Computed values

## Rb2Bi2O5 (space group P1)
r²SCAN results
electron mass (at 16° from [1−10]): 1.1 m_e
electron mass (at 19° from b): 2.2 m_e
electron mass (at 5° from the normal to the ab plane): 4.4 m_e

## CaPtGe2 (space group Immm)
r²SCAN results
nearest neighbours (Ge–Ge): 2.41 Å
nearest neighbours (Pt–Ge): 2.50 Å
nearest neighbours (Ca–Ge): 3.02 Å
nearest neighbours (Ca–Pt): 3.24 Å

## CoPd2Se4 (space group Imma)
r²SCAN results
mean Bader basin volume (Co): 10.4 Å³
mean Bader basin volume (Pd): 18.8 Å³
mean Bader basin volume (Se): 22.1 Å³

## MgAg3 (space group I4/mmm)
r²SCAN results
interband ε2 (3 eV): 7.0
interband ε2 (5 eV): 3.5

## Na3Cr2SbS6 (space group C2/m)
r²SCAN results
formation energy: -1.06 eV/atom

## BaYPuO6 (space group P-31c)
r2SCAN shifted to the HSE06 gap results
refractive index at 589 nm (across c): 2.17
refractive index at 589 nm (along c): 2.02

## YTe2S (space group Cmcm)
r2SCAN+rVV10 results
mean Bader basin volume (Y): 15.7 Å³
mean Bader basin volume (Te): 31.0 Å³
mean Bader basin volume (S): 29.2 Å³

## NaH4I (space group Immm)
r2SCAN+rVV10 results
calculated least direct gap with spin-orbit coupling: 5.07 eV

## La2Ni4BiAs3 (space group P-4m2)
r²SCAN results
mean interband ε2 from 800 to 2500 nm: 29

## Pd8Sn2S (space group Immm)
r²SCAN results
electrons per atom (filled shells, S 3p): 4.3
band centre from the Fermi level (filled shells, S 3p): -6.07 eV

## YZrCo2Zn (space group Imm2)
r²SCAN results
elastic constant (C11): 169 GPa
elastic constant (C12): 84.9 GPa
elastic constant (C13): 87.2 GPa
elastic constant (C22): 173 GPa
elastic constant (C23): 65.2 GPa
elastic constant (C33): 179 GPa

## Mg2InBi (space group P21/m)
r2SCAN+rVV10 results
interband ε2 (0.5 eV): 46
interband ε2 (0.75 eV): 40
interband ε2 (1 eV): 41
interband ε2 (1.25 eV): 37
interband ε2 (1.5 eV): 35
interband ε2 (2 eV): 36